Computed values

hafnium tantalum silicide (HfTaSi) [P-62m]
functional: r²SCAN
formation enthalpy: -0.6 eV per atom